Relaxed structures from a DFT study of these cases, among others:
- the reaction H(surface) + HF(g) → F(surface) + H2(g) on Ge(100)-(2×1), with one H on each dimer atom, after replacing 0.8 H per nm² by F
- the reaction H(surface) + 1/2 F2(g) → F(surface) + 1/2 H2(g) on Ge(100)-(2×1), with one H on each dimer atom, after replacing 0.8 H per nm² by F
- the removal of one surface atom as GeF(g) on Ge(100)-(2×1), with one H on each dimer atom, after replacing 0.8 H per nm² by F
- the removal of one surface atom as GeH(g) on Ge(100)-(2×1), with one H on each dimer atom
- the reaction H(surface) + HF(g) → F(surface) + H2(g) on Ge(100)-(2×1), with one H on each dimer atom, after replacing 1.6 H per nm² by F
- the reaction H(surface) + 1/2 F2(g) → F(surface) + 1/2 H2(g) on Ge(100)-(2×1), with one H on each dimer atom, after replacing 1.6 H per nm² by F
- the removal of one surface atom as GeF(g) on Ge(100)-(2×1), with one H on each dimer atom, after replacing 1.6 H per nm² by F
- the removal of one surface atom as GeF2(g) on Ge(100)-(2×1), with one H on each dimer atom, after replacing 1.6 H per nm² by F

They can include metastable forms and reference structures, such as a clean host or a free molecule. Learned potentials proposed many of the starting structures, and made any amorphous part.

The surface at one coverage (FGe56H23), relaxed in r2SCAN+rVV10 with the first 32 atoms held:
80
Lattice="11.3135 0 0 0 11.3135 0 0 0 30" pbc="T T F"
H 3.677 0.849 2.007
H 9.331 0.846 2
H 4.808 1.98 2.007
H 10.467 1.982 2
H 0.846 3.674 2
H 6.505 3.677 2.007
H 1.982 4.811 2
H 7.637 4.808 2.007
H 3.674 6.503 2
H 9.334 6.505 2.007
H 4.811 7.639 2
H 10.465 7.637 2.007
H 0.849 9.334 2.007
H 6.503 9.331 2
H 1.98 10.465 2.007
H 7.639 10.467 2
Ge 2.828 0 2.937
Ge 8.485 0 2.937
Ge 0 2.828 2.937
Ge 5.657 2.828 2.937
Ge 2.828 5.657 2.937
Ge 8.485 5.657 2.937
Ge 0 8.485 2.937
Ge 5.657 8.485 2.937
Ge 1.414 1.414 4.352
Ge 7.071 1.414 4.352
Ge 4.243 4.243 4.352
Ge 9.899 4.243 4.352
Ge 1.414 7.071 4.352
Ge 7.071 7.071 4.352
Ge 4.243 9.899 4.352
Ge 9.899 9.899 4.352
Ge 11.292 0.023 5.756
Ge 8.505 2.807 5.755
Ge 2.807 2.85 5.757
Ge 0.023 5.634 5.757
Ge 5.634 5.678 5.756
Ge 2.85 8.466 5.755
Ge 8.463 8.507 5.757
Ge 5.68 11.29 5.759
Ge 4.243 1.415 7.081
Ge 7.07 4.242 7.079
Ge 9.9 7.071 7.078
Ge 1.415 9.901 7.079
Ge 9.897 1.414 7.247
Ge 4.244 7.074 7.247
Ge 1.416 4.242 7.253
Ge 7.072 9.899 7.255
Ge 2.831 0.001 8.443
Ge 5.658 2.827 8.442
Ge 8.486 5.656 8.436
Ge 0.002 8.485 8.436
Ge 8.492 -0.001 8.709
Ge 11.305 2.831 8.704
Ge 2.827 5.667 8.704
Ge 5.659 8.48 8.709
Ge 1.466 1.319 9.993
Ge 6.999 1.496 9.997
Ge 4.339 4.192 9.992
Ge 9.816 4.328 9.995
Ge 7.16 6.987 9.994
Ge 1.331 7.156 9.995
Ge 9.985 9.812 9.994
Ge 4.163 9.973 9.997
Ge 3.385 2.274 11.18
Ge 5.155 0.504 11.256
Ge 7.959 3.36 11.259
Ge 6.202 5.13 11.265
Ge 10.786 6.187 11.256
Ge 9.021 7.951 11.253
Ge 2.3 9.013 11.26
Ge 0.528 10.77 11.265
H 5.502 0.159 12.712
H 8.341 2.981 12.699
H 5.817 5.514 12.701
H 11.163 5.81 12.697
H 8.64 8.331 12.694
H 2.679 8.631 12.7
H 0.145 11.154 12.702
F 2.955 2.705 12.832

The surface at one coverage (F2Ge56H22), relaxed in r2SCAN+rVV10 with the first 32 atoms held:
80
Lattice="11.3135 0 0 0 11.3135 0 0 0 30" pbc="T T F"
H 3.677 0.849 2.007
H 9.331 0.846 2
H 4.808 1.98 2.007
H 10.467 1.982 2
H 0.846 3.674 2
H 6.505 3.677 2.007
H 1.982 4.811 2
H 7.637 4.808 2.007
H 3.674 6.503 2
H 9.334 6.505 2.007
H 4.811 7.639 2
H 10.465 7.637 2.007
H 0.849 9.334 2.007
H 6.503 9.331 2
H 1.98 10.465 2.007
H 7.639 10.467 2
Ge 2.828 0 2.937
Ge 8.485 0 2.937
Ge 0 2.828 2.937
Ge 5.657 2.828 2.937
Ge 2.828 5.657 2.937
Ge 8.485 5.657 2.937
Ge 0 8.485 2.937
Ge 5.657 8.485 2.937
Ge 1.414 1.414 4.352
Ge 7.071 1.414 4.352
Ge 4.243 4.243 4.352
Ge 9.899 4.243 4.352
Ge 1.414 7.071 4.352
Ge 7.071 7.071 4.352
Ge 4.243 9.899 4.352
Ge 9.899 9.899 4.352
Ge 11.292 0.021 5.756
Ge 2.807 2.85 5.758
Ge 8.505 2.809 5.753
Ge 0.024 5.633 5.759
Ge 5.636 5.678 5.756
Ge 2.848 8.466 5.753
Ge 8.464 8.506 5.758
Ge 5.68 11.29 5.759
Ge 4.244 1.414 7.081
Ge 7.071 4.243 7.081
Ge 9.9 7.071 7.081
Ge 1.415 9.9 7.081
Ge 9.898 1.417 7.241
Ge 4.241 7.073 7.241
Ge 1.417 4.24 7.255
Ge 7.074 9.897 7.255
Ge 5.66 2.825 8.443
Ge 8.489 5.655 8.443
Ge 0.003 8.482 8.443
Ge 2.833 11.312 8.443
Ge 8.491 0.008 8.703
Ge 11.307 2.824 8.703
Ge 2.834 5.664 8.703
Ge 5.651 8.481 8.703
Ge 1.471 1.317 9.993
Ge 6.999 1.496 9.999
Ge 4.341 4.187 9.992
Ge 9.82 4.317 9.999
Ge 7.128 6.974 9.993
Ge 1.343 7.153 9.999
Ge 9.998 9.844 9.993
Ge 4.163 9.974 9.999
Ge 3.389 2.27 11.179
Ge 9.045 7.927 11.18
Ge 5.159 0.501 11.261
Ge 7.962 3.354 11.268
Ge 6.199 5.116 11.278
Ge 10.816 6.157 11.261
Ge 2.306 9.01 11.267
Ge 0.541 10.773 11.278
H 5.504 0.156 12.716
H 8.345 2.971 12.705
H 5.808 5.507 12.708
H 11.161 5.812 12.715
H 2.688 8.628 12.705
H 0.15 11.163 12.708
F 2.954 2.706 12.827
F 8.611 8.363 12.828

The surface at one coverage (F4Ge56H20), relaxed in r2SCAN+rVV10 with the first 32 atoms held:
80
Lattice="11.3135 0 0 0 11.3135 0 0 0 30" pbc="T T F"
H 3.677 0.849 2.007
H 9.331 0.846 2
H 4.808 1.98 2.007
H 10.467 1.982 2
H 0.846 3.674 2
H 6.505 3.677 2.007
H 1.982 4.811 2
H 7.637 4.808 2.007
H 3.674 6.503 2
H 9.334 6.505 2.007
H 4.811 7.639 2
H 10.465 7.637 2.007
H 0.849 9.334 2.007
H 6.503 9.331 2
H 1.98 10.465 2.007
H 7.639 10.467 2
Ge 2.828 0 2.937
Ge 8.485 0 2.937
Ge 0 2.828 2.937
Ge 5.657 2.828 2.937
Ge 2.828 5.657 2.937
Ge 8.485 5.657 2.937
Ge 0 8.485 2.937
Ge 5.657 8.485 2.937
Ge 1.414 1.414 4.352
Ge 7.071 1.414 4.352
Ge 4.243 4.243 4.352
Ge 9.899 4.243 4.352
Ge 1.414 7.071 4.352
Ge 7.071 7.071 4.352
Ge 4.243 9.899 4.352
Ge 9.899 9.899 4.352
Ge 11.291 0.022 5.759
Ge 2.81 2.847 5.754
Ge 8.503 2.81 5.754
Ge 0.022 5.635 5.759
Ge 5.634 5.679 5.759
Ge 2.847 8.467 5.754
Ge 8.466 8.504 5.754
Ge 5.679 11.291 5.759
Ge 4.243 1.415 7.085
Ge 7.071 4.244 7.085
Ge 9.9 7.071 7.085
Ge 1.414 9.9 7.085
Ge 9.895 1.419 7.244
Ge 1.419 4.239 7.244
Ge 4.238 7.076 7.244
Ge 7.076 9.895 7.244
Ge 2.828 0.002 8.451
Ge 5.657 2.83 8.45
Ge 8.485 5.659 8.451
Ge 0 8.486 8.451
Ge 8.485 0.001 8.696
Ge 0 2.83 8.697
Ge 2.828 5.658 8.696
Ge 5.657 8.486 8.697
Ge 1.466 1.328 9.999
Ge 6.984 1.468 9.998
Ge 4.33 4.192 9.998
Ge 9.848 4.333 9.998
Ge 7.122 6.984 9.999
Ge 1.327 7.124 9.998
Ge 9.987 9.849 9.998
Ge 4.191 9.989 9.998
Ge 3.38 2.279 11.195
Ge 7.934 3.383 11.193
Ge 9.037 7.935 11.195
Ge 2.277 9.039 11.194
Ge 5.149 0.51 11.291
Ge 6.164 5.151 11.291
Ge 10.806 6.167 11.291
Ge 0.507 10.807 11.291
H 5.511 0.149 12.733
H 5.803 5.511 12.733
H 11.167 5.806 12.733
H 0.146 11.168 12.733
F 2.936 2.723 12.831
F 8.378 2.94 12.83
F 8.593 8.38 12.831
F 2.721 8.596 12.83

The surface at one coverage (F6Ge56H18), relaxed in r2SCAN+rVV10 with the first 32 atoms held:
80
Lattice="11.3135 0 0 0 11.3135 0 0 0 30" pbc="T T F"
H 3.677 0.849 2.007
H 9.331 0.846 2
H 4.808 1.98 2.007
H 10.467 1.982 2
H 0.846 3.674 2
H 6.505 3.677 2.007
H 1.982 4.811 2
H 7.637 4.808 2.007
H 3.674 6.503 2
H 9.334 6.505 2.007
H 4.811 7.639 2
H 10.465 7.637 2.007
H 0.849 9.334 2.007
H 6.503 9.331 2
H 1.98 10.465 2.007
H 7.639 10.467 2
Ge 2.828 0 2.937
Ge 8.485 0 2.937
Ge 0 2.828 2.937
Ge 5.657 2.828 2.937
Ge 2.828 5.657 2.937
Ge 8.485 5.657 2.937
Ge 0 8.485 2.937
Ge 5.657 8.485 2.937
Ge 1.414 1.414 4.352
Ge 7.071 1.414 4.352
Ge 4.243 4.243 4.352
Ge 9.899 4.243 4.352
Ge 1.414 7.071 4.352
Ge 7.071 7.071 4.352
Ge 4.243 9.899 4.352
Ge 9.899 9.899 4.352
Ge 11.297 0.017 5.754
Ge 2.807 2.849 5.761
Ge 8.504 2.81 5.755
Ge 0.02 5.637 5.757
Ge 5.64 5.674 5.754
Ge 2.847 8.466 5.755
Ge 8.464 8.506 5.761
Ge 5.677 11.294 5.757
Ge 4.244 1.414 7.089
Ge 7.072 4.243 7.091
Ge 9.901 7.071 7.089
Ge 1.415 9.899 7.091
Ge 9.902 1.413 7.23
Ge 1.412 4.246 7.248
Ge 4.245 7.069 7.23
Ge 7.069 9.902 7.248
Ge 2.834 -0.001 8.46
Ge 5.66 2.824 8.46
Ge 8.491 5.656 8.461
Ge 0.003 8.481 8.461
Ge 8.491 0.01 8.688
Ge 11.305 2.824 8.688
Ge 2.834 5.667 8.688
Ge 5.648 8.481 8.688
Ge 1.472 1.349 9.995
Ge 7.033 1.501 10.006
Ge 4.308 4.185 9.995
Ge 9.815 4.283 10.007
Ge 7.129 7.006 9.995
Ge 1.376 7.157 10.006
Ge 9.965 9.841 9.995
Ge 4.159 9.94 10.007
Ge 5.145 0.514 11.209
Ge 3.359 2.298 11.219
Ge 6.218 5.096 11.22
Ge 10.802 6.171 11.209
Ge 9.016 7.954 11.219
Ge 0.561 10.753 11.22
Ge 7.987 3.328 11.313
Ge 2.331 8.985 11.313
F 5.568 0.093 12.845
F 2.927 2.73 12.846
H 8.353 2.963 12.751
F 5.754 5.562 12.834
F 11.225 5.749 12.845
F 8.585 8.386 12.847
H 2.696 8.619 12.751
F 0.097 11.218 12.834

The surface at one coverage (F8Ge56H16), relaxed in r2SCAN+rVV10 with the first 32 atoms held:
80
Lattice="11.3135 0 0 0 11.3135 0 0 0 30" pbc="T T F"
H 3.677 0.849 2.007
H 9.331 0.846 2
H 4.808 1.98 2.007
H 10.467 1.982 2
H 0.846 3.674 2
H 6.505 3.677 2.007
H 1.982 4.811 2
H 7.637 4.808 2.007
H 3.674 6.503 2
H 9.334 6.505 2.007
H 4.811 7.639 2
H 10.465 7.637 2.007
H 0.849 9.334 2.007
H 6.503 9.331 2
H 1.98 10.465 2.007
H 7.639 10.467 2
Ge 2.828 0 2.937
Ge 8.485 0 2.937
Ge 0 2.828 2.937
Ge 5.657 2.828 2.937
Ge 2.828 5.657 2.937
Ge 8.485 5.657 2.937
Ge 0 8.485 2.937
Ge 5.657 8.485 2.937
Ge 1.414 1.414 4.352
Ge 7.071 1.414 4.352
Ge 4.243 4.243 4.352
Ge 9.899 4.243 4.352
Ge 1.414 7.071 4.352
Ge 7.071 7.071 4.352
Ge 4.243 9.899 4.352
Ge 9.899 9.899 4.352
Ge 11.295 0.018 5.757
Ge 2.81 2.847 5.757
Ge 8.503 2.81 5.757
Ge 0.018 5.639 5.757
Ge 5.638 5.675 5.757
Ge 2.846 8.467 5.757
Ge 8.467 8.504 5.757
Ge 5.675 11.296 5.757
Ge 4.243 1.415 7.094
Ge 7.072 4.244 7.094
Ge 9.9 7.072 7.094
Ge 1.415 9.9 7.094
Ge 9.9 1.415 7.235
Ge 1.415 4.243 7.235
Ge 4.243 7.072 7.235
Ge 7.071 9.9 7.235
Ge 2.828 0.002 8.469
Ge 5.657 2.83 8.469
Ge 8.485 5.659 8.469
Ge 0 8.487 8.469
Ge 8.485 0.001 8.682
Ge 0 2.829 8.682
Ge 2.828 5.658 8.682
Ge 5.657 8.486 8.682
Ge 1.468 1.36 10.004
Ge 7.016 1.47 10.003
Ge 4.297 4.188 10.004
Ge 9.844 4.299 10.003
Ge 7.125 7.016 10.004
Ge 1.359 7.127 10.003
Ge 9.954 9.845 10.004
Ge 4.187 9.955 10.003
Ge 5.135 0.523 11.241
Ge 3.35 2.307 11.242
Ge 7.963 3.351 11.242
Ge 6.178 5.135 11.242
Ge 10.791 6.18 11.242
Ge 9.006 7.964 11.242
Ge 2.306 9.008 11.242
Ge 0.521 10.792 11.242
F 5.584 0.075 12.854
F 2.903 2.756 12.855
F 8.412 2.903 12.854
F 5.732 5.585 12.855
F 11.24 5.731 12.854
F 8.56 8.413 12.855
F 2.755 8.56 12.854
F 0.075 11.241 12.855
